Computed values

| Crystal | Symmetry | Case | Functional | Remark | ΔE_sub [eV] |
|---|---|---|---|---|---|
| Mg5YPt | Cmcm | calcium substitutional on magnesium (Ca_{Mg}) (10-fold site), substituted fraction x = 1/30 | DFT (PBEsol) | - | 0.08 |
| beta-TeO3 | - | indium substitutional on tellurium (In_{Te}), substituted fraction x = 1/8 | HSE06 hybrid DFT | - | 5.58 |
| Sb4SeTe5 | R3m | tin substitutional on antimony (Sn_{Sb}) (site 2 of 4), substituted fraction x = 1/16 | HSE06+D3(BJ) | doubtful: it includes the strain energy of another functional's geometry | -0.43 |
| Sc5Co2Au | Fmmm | Cu substituting for Au, 1 in 4 | r2SCAN+rVV10 | - | 1.65 |
| CdSe | Fm-3m | Nb substituting for Cd, 1 in 16 | r2SCAN meta-GGA | doubtful | 0.91 |
| W2Ru5Co | Amm2 | zirconium substitutional on tungsten (Zr_{W}) (site 1 of 2), substituted fraction x = 1/8 | PET-OMAD-S (machine-learned potential) | - | -0.21 |
| SbSI | C2/m | selenium substitutional on iodine (Se_{I}), substituted fraction x = 1/12 | OFR2 | doubtful: it includes the strain energy of another functional's geometry | 1.40 |
| Al2PSb | Pmc21 | Zn substituting for Al (site 2 of 2), 1 in 16 | WC | doubtful: it includes the strain energy of another functional's geometry | 0.97 |
| ScNiAl4 | P21/m | mercury substitutional on aluminum (Hg_{Al}) (4-fold site), substituted fraction x = 1/16 | r2SCAN meta-GGA | - | 1.19 |
| CuNiP | F-43m | gold substitutional on nickel (Au_{Ni}), substituted fraction x = 1/8 | mBEEF | doubtful: it includes the strain energy of another functional's geometry | 1.24 |
| BaLa3Ag4 | P4/mmm | magnesium substitutional on silver (Mg_{Ag}), substituted fraction x = 1/16 | HSE06 hybrid DFT | - | 0.33 |
| MoNi2Si3 | Pmc21 | iron substitutional on molybdenum (Fe_{Mo}), substituted fraction x = 1/4 | PET-OMat-S (machine-learned potential) | - | 0.48 |
| Rb2NaInI4 | P2/m | zinc substitutional on indium (Zn_{In}), substituted fraction x = 1/4 | HSE06 hybrid DFT | - | 1.37 |
| Fe3Ir | Fm-3m | manganese substitutional on iron (Mn_{Fe}) (next to 8 Fe), substituted fraction x = 1/24 | DFT (PBEsol) | - | 0.29 |
| Rb5CoTeO2 | P4/mmm | Ba substituting for Rb (10-fold site), 1 in 20 | DFT (PBEsol) | - | -0.24 |
| Cd4HgSTe4 | R3m | phosphorus substitutional on sulfur (P_{S}), substituted fraction x = 1/4 | r2SCAN+rVV10 | - | 2.06 |
| Y3Cu2Ga7 | C2/m | silicon substitutional on gallium (Si_{Ga}) (7-fold site), substituted fraction x = 1/21 | DFT (PBEsol) | - | 0.11 |
| LiIrSn4 | Fmmm | silver substitutional on lithium (Ag_{Li}), substituted fraction x = 1/4 | DFT-LDA | doubtful: it includes the strain energy of another functional's geometry | 1.33 |
| Hf2Zr3Se10 | P-1 | arsenic substitutional on selenium (As_{Se}) (site 3 of 5), substituted fraction x = 1/20 | DFT-LDA | doubtful: it includes the strain energy of another functional's geometry | 1.81 |
| rhombohedral graphite (C) | R-3m | Ge substituting for C, 1 in 64 | r2SCAN+rVV10 | - | 5.97 |
| Cr3C2 | Cmcm | antimony substitutional on chromium (Sb_{Cr}) (site 1 of 2), substituted fraction x = 1/18 | r2SCAN meta-GGA | doubtful | 6.26 |
| eulytite (Bi4Si3O12) | - | boron substitutional on silicon (B_{Si}), substituted fraction x = 1/6 | DFT (PBEsol) | - | 3.67 |
| SrIr5Zn7 | C2 | In substituting for Zn (next to 5 Ir, 1 Sr and 4 Zn), 1 in 14 | DFT (PBEsol) | - | 0.19 |
| Hf2Ge | I4/mcm | Sb substituting for Ge, 1 in 8 | r2SCAN meta-GGA | - | 0.83 |
| TaO2 | I41/a | scandium substitutional on tantalum (Sc_{Ta}), substituted fraction x = 1/8 | DFT (PBEsol) | - | -2.80 |
| SrMg2Sn4 | P-1 | gallium substitutional on tin (Ga_{Sn}) (site 4 of 4), substituted fraction x = 1/16 | AM05 | - | -0.06 |
| LaIr2CoAl4 | R-3m | ruthenium substitutional on iridium (Ru_{Ir}), substituted fraction x = 1/8 | PET-OMat-S (machine-learned potential) | - | 0.92 |
| Mg2Mo3O8 | P63mc | zinc substitutional on molybdenum (Zn_{Mo}), substituted fraction x = 1/6 | r2SCAN meta-GGA | doubtful: a label or description may not fit the structure that was computed | 1.75 |
| Ge15Si | Fmm2 | gallium substitutional on germanium (Ga_{Ge}) (site 4 of 5), substituted fraction x = 1/30 | HSE06 hybrid DFT | doubtful: it includes the strain energy of another functional's geometry | 0.38 |
| TaIr | Pmma | scandium substitutional on tantalum (Sc_{Ta}) (site 2 of 2), substituted fraction x = 1/12 | DFT (PBEsol) | - | -0.04 |
| Hf3Cu4Si4 | C2/m | Ga substituting for Si (3-fold site), 1 in 12 | r2SCAN+D3(BJ)+SOC | doubtful: it includes the strain energy of another functional's geometry | 0.30 |
| FeB | Cmcm | nickel substitutional on iron (Ni_{Fe}), substituted fraction x = 1/12 | DFT-LDA | doubtful: it includes the strain energy of another functional's geometry | 0.42 |